DFT results

Task: estimate the hybrid DFT (HSE06) result for monoclinic SrSiO2(OH)2 (space group Cc).
Answer: computed electronic band gap 7.0 eV

Task: estimate the DFT (r2SCAN) result for rhombohedral TlBaBi2Nb3O12 (space group R32).
Answer: computed electronic band gap 3.6 eV

Q: What does r²SCAN+U give for tetragonal Li2FeAlO4 (space group I-4)?
A: The computed electronic band gap is 3.6 eV.

Q: What does hybrid DFT (HSE06) give for tetragonal MgScVO4 (space group P4_122)?
A: The computed electronic band gap is 2.8 eV.